crystal	space group	system	functional	remark	result
L21 GaMnCo₂	-	Ti substitutional on Co, substitution level 1/16	PBEsol	-	density of states within about 0.4 eV of the Fermi level 0.691 states/eV per atom; spin polarisation near the Fermi level 42.36 %; net spin moment of the cell 33.23 μB; largest spin moment on one atom 2.683 μB
tetragonal Ni₄Rh	I4/mmm, tetragonal	(101) facet, slab thickness = 10.0 Å	PET-OMat-S (machine-learned potential)	-	surface energy 2.26 J/m²
Ca2IrRh3	R-3m	neutral Ir vacancy, 24-atom cell	revTPSS	doubtful: the average over energy may be far from the value at the Fermi level itself, and can even change the other way	density of states within about 0.4 eV of the Fermi level 0.981 states/eV per atom
tetragonal GaAl₄Pt	P4/mmm, tetragonal	-	MACE-MPA-0 (machine-learned potential)	-	bulk modulus 93 GPa
cubic perovskite SrSiO₃	-	S substitutional on O, substitution level 1/24	r2SCAN	-	mean distance from the doped site to its 2 nearest neighbours 2.262 Å; change in volume per atom 8.766 %
Nb8RhCo2Sb4	I-42m	neutral Sb vacancy, 30-atom cell	HSE06	-	density of states within about 0.4 eV of the Fermi level 0.557 states/eV per atom
monoclinic MgSr₈Ba₂	C2/m, monoclinic	(110) facet, slab thickness = 18.2 Å	N12	-	work function 2.20 eV
Sr2CaPt8Pd	C2/m	neutral Pt vacancy (6-fold site), 36-atom cell, from the pure elements	MACE-MPA-0 (machine-learned potential)	-	formation energy 0.82 eV
LiNbO3-type ZnTiO3	R3c	-	PET-MAD-S 1.6 (machine-learned potential)	-	volume 10.3 Å³ per atom
monoclinic GaAl₅P₄As₂	Cm, monoclinic	-	HSE06	-	mean distance from Al to its 4 nearest neighbours 2.398 Å
monoclinic GaInP₂	Cm, monoclinic	(010) facet, slab thickness = 10.0 Å	r2SCAN	-	ionization energy 5.46 eV
AgYMg₂	-	thin film exposing the (110) face, film thickness ~7 Å	PBEsol	-	calculated band gap 0.00 eV
orthorhombic Zn₈Ag₂Ir	Immm, orthorhombic	(010) facet, slab thickness = 10.1 Å	PET-MAD-S 1.6 (machine-learned potential)	-	surface energy 1.05 J/m²
hexagonal Co₃SrGe₂	P6/mmm, hexagonal	As substitutional on Ge, substitution level 1/12	PET-OMat-S (machine-learned potential)	-	substitution energy -0.30 eV
monoclinic TiHfU₂Cs₂Te₁₀	P2/m, monoclinic	-	LDA	-	density of states within about 0.4 eV of the Fermi level 1.037 states/eV per atom; spin polarisation near the Fermi level 66.36 %; largest spin moment on one atom 1.692 μB
FeAs2O	Pmc21	neutral As vacancy (4-fold site), 32-atom cell	r2SCAN0	-	net spin moment of the cell 1 μB; largest spin moment on one atom 3.661 μB
tetragonal Pb₅Se₄Te	I4/mmm, tetragonal	(100) facet, slab thickness = 8.7 Å	LDA	-	electron affinity 4.11 eV
tetragonal InPt₄P	P4/mmm, tetragonal	neutral P on the In site, supercell of 24 atoms	vdW-DF-C09	-	density of states within about 0.4 eV of the Fermi level 0.344 states/eV per atom
trigonal Bi₃ScSb₂Te₉	P3m1, trigonal	neutral Sb on the Bi site (site 3 of 3), 45-atom cell, chemical potentials of the pure elements	r2SCAN+D3(BJ)+SOC	doubtful: it includes the strain energy of another functional's geometry	formation energy 0.17 eV
hexagonal Ti₃C₂Si	P6₃/mmc, hexagonal	Lu substitutional on Ti (6-fold site), substitution level 1/24	HSE06	-	density of states within about 0.4 eV of the Fermi level 0.250 states/eV per atom
triclinic Ga₃BNAs₃	P1, triclinic	neutral As vacancy defect (next to 4 Ga), supercell of 32 atoms	r2SCAN	-	density of states within about 0.4 eV of the Fermi level 0.162 states/eV per atom
cubic ZnNiCoGe	F4̄3m, cubic	(110) facet, slab thickness = 6.0 Å	r2SCAN+rVV10	-	surface energy 1.63 J/m²
NbIr	P21/m	(001) surface, 4.9 Å film	PBEsol+DMFT	-	largest lasting moment of a d shell in the paramagnet 0.086 μB; largest instantaneous moment of a d shell 1.733 μB; mass enhancement of the quasiparticles 1.078
SrBa₂S₃	-	thin film exposing the (100) face, ≈11-Å-thick layer, film plane {110} in the underlying cubic frame, outermost Ba exchanged for Ra	r2SCAN	-	calculated band gap 2.14 eV
TiCr	P63/mmc	-	r2SCAN+rVV10	-	density of states within about 0.4 eV of the Fermi level 1.260 states/eV per atom
RuTlTeO6	P312	(11-20) surface, 10.5 Å film	HISS	-	calculated smallest direct gap 0.444 eV; largest spin moment on one atom 0.568 μB
SrScAgSeTe2	Cmcm	(010) surface, 14.1 Å film	HSE06	-	calculated band gap 1.40 eV
Ca₂N	-	thin film exposing the (112̄0) face, thickness ≈ 7 Å, Ba substituted for the outermost Ca	r2SCAN	-	calculated band gap 0.00 eV
monoclinic Al₄Cu₂NiRh	C2, monoclinic	Pt substitutional on Ni, substitution level 1/4	PBEsol	-	density of states within about 0.4 eV of the Fermi level 0.313 states/eV per atom
Pt₃TeS₅	-	neutral S vacancy defect (site 3 of 5) in a sheet, supercell of 27 atoms	HSE06	-	height between the outermost atoms 2.871 Å; mean outward shift of the defect site's first shell of neighbours -0.036 Å; largest shift of a host atom 0.117 Å
rhombohedral Hg₃CdSTe₃	R3m, rhombohedral	In substitutional on Cd, substitution level 1/4	r2SCAN+rVV10+SOC	doubtful: it includes the strain energy of another functional's geometry	substitution energy 0.55 eV
tetragonal InSr₂BaO	P4/mmm, tetragonal	neutral O vacancy defect, supercell of 30 atoms	r2SCAN	-	mean outward shift of the defect site's first shell of neighbours 0.148 Å; largest shift of a host atom 0.179 Å